Computed values

We ran r2SCAN meta-GGA on Lu4Y8Fe4GaPb in Immm, #71 and found that its density is 7.00 g/cm^3, its cohesive energy is 4.32 eV/atom and its density of states at the Fermi energy is 0.631 per eV per atom.
When Ga2RuO6 in P42/mnm is calculated with r2SCAN meta-GGA, the density is 6.10 g/cm^3, the formation energy with respect to competing phases is 71 meV atom⁻¹, the cohesive energy is 4.72 eV/atom and the density of states at the Fermi energy is 0.24 per eV per atom.
When the cadmium selenide CdSe in P3221, #154 is calculated with r2SCAN+rVV10, the density is 6.58 g/cm^3 and the cohesive energy is 2.68 eV/atom. As measured, CdSe (P63mc) has a cohesive energy of 108.8 kcal/mol (atomization energy per formula unit). As measured, CdSe (cadmoselite, wurtzite type, P63mc) has a density of 5.66 g/cm³ (X-ray density).
We ran r2SCAN+rVV10 on the lanthanum titanium tungsten sulfide La2TiWS6 in P21/m, #11 and found that its density is 5.88 g/cm^3, its formation energy with respect to competing phases is 79 meV atom⁻¹, its cohesive energy is 5.84 eV/atom and its density of states at the Fermi energy is 0.15 per eV per atom.
We ran r2SCAN+U on RhVOF4 in P-1, #2 and found that its density is 4.46 g/cm^3, its formation energy with respect to competing phases is 340 meV atom⁻¹ and its density of states at the Fermi energy is 0.22 per eV per atom.
When the yttrium indium nitride Y3InN4 in P63/mmc, #194 is calculated with r2SCAN meta-GGA, the density is 6.30 g/cm^3, the formation energy with respect to competing phases is 215 meV atom⁻¹ and the cohesive energy is 5.52 eV/atom.
When NaLi5S3 in Imm2 is calculated with r2SCAN+rVV10, the density is 1.71 g/cm^3, the formation energy with respect to competing phases is 40 meV atom⁻¹ and the cohesive energy is 3.49 eV/atom.
When the lanthanum rhodium boride LaRhB in P4/nmm, #129 is calculated with r2SCAN meta-GGA, the density is 6.92 g/cm^3, the formation energy with respect to competing phases is 162 meV atom⁻¹, the cohesive energy is 5.78 eV/atom and the density of states at the Fermi energy is 0.54 per eV per atom.
We ran r2SCAN meta-GGA on NaLi5Ba3Fe3Al3As8P in Pmmn, #59 and found that its density is 4.50 g/cm^3, its cohesive energy is 3.58 eV/atom and its density of states at the Fermi energy is 0.024 per eV per atom.
When the barium copper zirconium nitride Ba2CuZrN3 in C2/m, #12 is calculated with r2SCAN meta-GGA, the density is 5.27 g/cm^3, the formation energy with respect to competing phases is 290 meV atom⁻¹ and the cohesive energy is 4.80 eV/atom.
We ran DFT (PBEsol) on the lithium cobalt carbide LiCo3C in Pm-3m, #221 and found that its density is 6.54 g/cm^3, its formation energy with respect to competing phases is 50 meV atom⁻¹ and its density of states at the Fermi energy is 1.05 per eV per atom.
We ran r2SCAN+rVV10 on the yttrium bismuth tin oxide YBiSnO6 in I4mm, #107 and found that its density is 7.92 g/cm^3, its formation energy with respect to competing phases is 221 meV atom⁻¹, its cohesive energy is 5.01 eV/atom and its density of states at the Fermi energy is 0.10 per eV per atom.
We ran r2SCAN meta-GGA on intermetallic VRhGa2 in P4/mmm, #123 and found that its density is 8.70 g/cm^3, its formation energy with respect to competing phases is 71 meV atom⁻¹, its cohesive energy is 4.39 eV/atom and its density of states at the Fermi energy is 0.71 per eV per atom.
We ran r2SCAN meta-GGA on Ta3Pt4C in Pm and found that its density is 18.56 g/cm^3, its formation energy with respect to competing phases is 73 meV atom⁻¹, its cohesive energy is 7.49 eV/atom and its density of states at the Fermi energy is 0.36 per eV per atom.
When the gallium silicide GaSi5 in P-6m2, #187 is calculated with r2SCAN meta-GGA, the density is 2.85 g/cm^3, the formation energy with respect to competing phases is 274 meV atom⁻¹, the cohesive energy is 4.09 eV/atom and the density of states at the Fermi energy is 0.37 per eV per atom.
We ran r2SCAN+rVV10 on Zr3Bi5 in P6/mmm (no spin) and found that its density is 7.69 g/cm^3, its cohesive energy is 3.96 eV/atom and its density of states at the Fermi energy is 0.557 per eV per atom.
We ran r2SCAN meta-GGA on Li2B3O2N2F in Cmc21, #36 and found that its density is 3.12 g/cm^3, its formation energy with respect to competing phases is 88 meV atom⁻¹ and its cohesive energy is 5.91 eV/atom.
We ran r2SCAN meta-GGA on Cr6TcOs in Pm-3 and found that its density is 9.92 g/cm^3, its formation energy with respect to competing phases is 257 meV atom⁻¹, its cohesive energy is 4.18 eV/atom and its density of states at the Fermi energy is 1.20 per eV per atom.
When SiB10P10 in I41md is calculated with DFT (PBEsol), the density is 2.97 g/cm^3 and the formation energy with respect to competing phases is 27 meV atom⁻¹.
We ran r2SCAN meta-GGA on the cesium magnesium hydride CsMgH3 in R-3m, #166 and found that its density is 3.20 g/cm^3 and its cohesive energy is 2.21 eV/atom.
When Ni2Zr(CN2)N2 in R-3m is calculated with r2SCAN+rVV10, the density is 4.88 g/cm^3, the formation energy with respect to competing phases is 295 meV atom⁻¹ and the cohesive energy is 5.64 eV/atom.
When KSiNH4F14 in P1, #1 is calculated with r2SCAN meta-GGA, the density is 2.15 g/cm^3 and the cohesive energy is 3.42 eV/atom.
We ran r2SCAN+U on the lutetium copper oxide Lu5Cu3O12 in Pc, #7 and found that its density is 8.42 g/cm^3 and its formation energy with respect to competing phases is 74 meV atom⁻¹.
When CaMgCoSnS4 in Cmc21, #36 is calculated with r2SCAN meta-GGA, the density is 3.68 g/cm^3, the formation energy with respect to competing phases is 160 meV atom⁻¹ and the cohesive energy is 4.07 eV/atom.
We ran r2SCAN meta-GGA on HgCrO4 in Cmcm and found that its density is 5.84 g/cm^3, its formation energy with respect to competing phases is -19 meV atom⁻¹ and its cohesive energy is 3.85 eV/atom. Experiment gives HgCrO4 (monoclinic) a density of 6.06 g/cm³ (298 K).
When LiZr8CoPd8Pb8 in F-43m, #216 is calculated with r2SCAN meta-GGA, the density is 10.06 g/cm^3, the cohesive energy is 4.66 eV/atom and the density of states at the Fermi energy is 0.233 per eV per atom.
We ran r2SCAN meta-GGA on Hf2SiN4 in Pnma, #62 and found that its density is 8.76 g/cm^3, its formation energy with respect to competing phases is 10 meV atom⁻¹ and its cohesive energy is 6.89 eV/atom.
We ran r2SCAN+rVV10 on AlC3N5 in P21/c, #14 and found that its density is 2.61 g/cm^3, its formation energy with respect to competing phases is 80 meV atom⁻¹ and its cohesive energy is 5.96 eV/atom.
We ran r2SCAN meta-GGA on BaSn2AsN in P21/c, #14 and found that its density is 5.86 g/cm^3, its formation energy with respect to competing phases is 268 meV atom⁻¹ and its cohesive energy is 3.54 eV/atom.
We ran r2SCAN meta-GGA on intermetallic HfV2 in I41/amd, #141 and found that its density is 9.26 g/cm^3, its formation energy with respect to competing phases is 29 meV atom⁻¹, its cohesive energy is 5.21 eV/atom and its density of states at the Fermi energy is 1.24 per eV per atom. In experiments on HfV2 (Laves C15, Fd-3m), the density is 9.3 g/cm³.
We ran r2SCAN meta-GGA on BaV3Au in P4/nmm and found that its density is 7.29 g/cm^3, its formation energy with respect to competing phases is 261 meV atom⁻¹, its cohesive energy is 3.95 eV/atom and its density of states at the Fermi energy is 1.25 per eV per atom.
We ran r2SCAN meta-GGA on the zirconium gallium silicide ZrGaSi2 in Pmma, #51 and found that its density is 5.09 g/cm^3, its formation energy with respect to competing phases is 44 meV atom⁻¹, its cohesive energy is 4.92 eV/atom and its density of states at the Fermi energy is 0.25 per eV per atom.